Simulation summary

Ca segregated to the Σ3(110) twist grain boundary of bcc Mo, Γ = 1/0.84 atoms/nm² by DFT (r2SCAN) (remark: this method missed its lab check) → impurity segregation energy from substitutional solution in bulk molybdenum, energetically most favourable site (negative if bound) -0.07 eV